Simulation summary

compound  symmetry  theory  result
C16H11CdIN2O  P-1  r2SCAN+rVV10  electrons per atom (filled shells, C 2p) 2.7; band centre from the valence band top (filled shells, C 2p) -5.53 eV; electrons per atom (filled shells, O 2p) 4.9; band centre from the valence band top (filled shells, O 2p) -4.05 eV; electrons per atom (filled shells, I 5p) 5.6; band centre from the valence band top (filled shells, I 5p) -1.30 eV
Ba2LaIn2Sb4  C2/m  r2SCAN+rVV10  electrons per atom (filled shells, Ba 5p) 6.0; band centre from the Fermi level (filled shells, Ba 5p) -14.69 eV; electrons per atom (filled shells, La 5d) 2.0; electrons per atom (filled shells, La 4f) 0.2; band centre from the Fermi level (filled shells, La 4f) -1.72 eV; electrons per atom (filled shells, In 5s) 1.2